{"formula": "MnFePtNi9", "sg": "P4mm", "xc": "MACE-MPA-0 (machine-learned potential)", "mean atomic volume [Å³ per atom]": 11.6}